DFT results

Q: What does r²SCAN give for K₂MnCrN₄ (C2)?
A: The energy of formation is -0.45 eV per atom.

Q: What does r²SCAN give for Sr₃IrGa (Pmmn)?
A: The energy of formation is -0.30 eV per atom.

Q: What does r²SCAN+rVV10 give for Tl₃HoI₆ (C2)?
A: The energy of formation is -1.05 eV per atom.

Q: What does r²SCAN+U give for Mn₂(BO₃)F (Pnma)?
A: The energy of formation is -2.50 eV per atom.

Q: What does r²SCAN give for MoRhIr₂ (Amm2)?
A: The energy of formation is -0.34 eV per atom.

Q: What does r²SCAN+rVV10 give for Cs₂ZrCl₈ (C2/m)?
A: The energy of formation is -1.95 eV per atom.

Q: What does r²SCAN give for Li₄CePu₃S₈ (R3̄m)?
A: The energy of formation is -1.95 eV per atom.

Task: estimate the r²SCAN result for TiV₃B₄ (Pmm2).
Answer: energy of formation -0.91 eV per atom